DFT results

At the hybrid DFT (HSE06) level, a sodium dopant on a barium site in tetragonal barium titanate (remark: the perfect host is probably unstable at 0 K) shows a r_min(Na–O), charge state q = +1 of 2.29 Å, a distance of the Na atom from the lattice site, charge +1 of 0.26 Å, a r_min(Na–O), charge state q = -1 of 2.51 Å and a distance of the Na atom from the lattice site, charge -1 of 0.34 Å. According to DD-RSH-CAM, a sodium dopant on a gallium site in alpha-gallium oxide has a r_min(Na–O), charge state q = +4 of 2.04 Å, a distance of the Na atom from the lattice site, charge +4 of 0.41 Å, a r_min(Na–O), charge state q = +3 of 2.03 Å, a distance of the Na atom from the lattice site, charge +3 of 0.23 Å, a r_min(Na–O), charge state q = +2 of 2.04 Å and a distance of the Na atom from the lattice site, charge +2 of 0.21 Å. According to hybrid DFT (HSE06), a sodium dopant on a copper site in cuprite (cuprous oxide) has a r_min(Na–O), charge state q = 0 of 2.10 Å and a distance of the Na atom from the lattice site, charge 0 of 0.01 Å. According to DD-RSH-CAM, Na on Hf's site in monoclinic HfO2 (P21/c) has a r_min(Na–O), charge state q = +1 of 2.03 Å, a distance of the Na atom from the lattice site, charge +1 of 0.66 Å, a r_min(Na–O), charge state q = 0 of 2.13 Å, a distance of the Na atom from the lattice site, charge 0 of 0.29 Å, a r_min(Na–O), charge state q = -1 of 2.18 Å and a distance of the Na atom from the lattice site, charge -1 of 0.20 Å. At the DD-RSH-CAM level, a sodium dopant on a zirconium site in HZO (#4) (ordered alloy) (remark: this charge state isn't settled) shows a r_min(Na–O), charge state q = +1 of 2.07 Å, a distance of the Na atom from the lattice site, charge +1 of 0.37 Å, a r_min(Na–O), charge state q = 0 of 2.07 Å, a distance of the Na atom from the lattice site, charge 0 of 0.29 Å, a r_min(Na–O), charge state q = -1 of 2.07 Å and a distance of the Na atom from the lattice site, charge -1 of 0.25 Å. According to DFT (r2SCAN), a sodium interstitial defect in bixbyite indium oxide has a r_min(Na–O), charge state q = +1 of 2.26 Å. At the hybrid DFT (HSE06) level, a sodium dopant on a strontium site in cubic strontium titanate (#221) shows a r_min(Na–O), charge state q = +1 of 2.27 Å, a distance of the Na atom from the lattice site, charge +1 of 0.26 Å, a r_min(Na–O), charge state q = -1 of 2.66 Å and a distance of the Na atom from the lattice site, charge -1 of 0.03 Å. At the hybrid DFT (HSE06) level, a sodium interstitial defect in paratellurite (tellurium dioxide) shows a r_min(Na–O), charge state q = +1 of 2.13 Å. At the hybrid DFT (HSE06) level, a sodium interstitial defect in hafnon (hafnium silicate) (remark: this charge state isn't settled) shows a r_min(Na–O), charge state q = -1 of 1.99 Å. According to hybrid DFT (HSE06), a sodium interstitial defect in fluorite ceria (remark: this charge state isn't settled) has a r_min(Na–O), charge state q = +1 of 2.35 Å and a r_min(Na–O), charge state q = 0 of 2.37 Å. According to DD-RSH-CAM, interstitial Na in cubic Sc2O3 (Ia-3) has a r_min(Na–O), charge state q = +1 of 2.21 Å and a r_min(Na–O), charge state q = 0 of 2.19 Å. According to hybrid DFT (HSE06), a sodium dopant on a tantalum site in LiNbO3-type lithium tantalate (remark: this charge state isn't settled) has a r_min(Na–O), charge state q = +4 of 2.16 Å, a distance of the Na atom from the lattice site, charge +4 of 0.78 Å, a r_min(Na–O), charge state q = +3 of 2.09 Å, a distance of the Na atom from the lattice site, charge +3 of 0.77 Å, a r_min(Na–O), charge state q = -1 of 2.07 Å and a distance of the Na atom from the lattice site, charge -1 of 0.42 Å. According to DD-RSH-CAM, a sodium interstitial defect in YAG garnet (remark: this charge state isn't settled) has a r_min(Na–O), charge state q = -1 of 2.11 Å. At the hybrid DFT (HSE06) level, interstitial Na in cubic Y2O3 (Ia-3) (remark: this charge state isn't settled) shows a r_min(Na–O), charge state q = +1 of 2.31 Å and a r_min(Na–O), charge state q = -1 of 2.30 Å. According to DD-RSH-CAM, a sodium interstitial defect in macedonite (lead titanate) has a r_min(Na–O), charge state q = +1 of 2.20 Å. According to DD-RSH-CAM, a sodium dopant on a magnesium site in magnesium oxide has a r_min(Na–O), charge state q = +1 of 2.04 Å, a distance of the Na atom from the lattice site, charge +1 of 0.33 Å, a r_min(Na–O), charge state q = 0 of 2.14 Å, a distance of the Na atom from the lattice site, charge 0 of 0.08 Å, a r_min(Na–O), charge state q = -1 of 2.22 Å and a distance of the Na atom from the lattice site, charge -1 of 0.00 Å. According to DFT (r2SCAN), a sodium interstitial defect in corundum (alumina) has a r_min(Na–O), charge state q = +1 of 2.03 Å. At the hybrid DFT (HSE06) level, Na on Nb's site in ferroelectric LiNbO3 (R3c) (remark: this charge state isn't settled) shows a r_min(Na–O), charge state q = +4 of 2.14 Å, a distance of the Na atom from the lattice site, charge +4 of 1.16 Å, a r_min(Na–O), charge state q = +3 of 2.09 Å, a distance of the Na atom from the lattice site, charge +3 of 0.79 Å, a r_min(Na–O), charge state q = +1 of 2.06 Å and a distance of the Na atom from the lattice site, charge +1 of 0.62 Å. At the DD-RSH-CAM level, a sodium dopant on an aluminum site in magnesium aluminate spinel shows a r_min(Na–O), charge state q = -2 of 2.19 Å and a distance of the Na atom from the lattice site, charge -2 of 0.00 Å. At the hybrid DFT (HSE06) level, a sodium dopant on a zirconium site in monoclinic zirconia shows a r_min(Na–O), charge state q = -3 of 2.20 Å and a distance of the Na atom from the lattice site, charge -3 of 0.07 Å.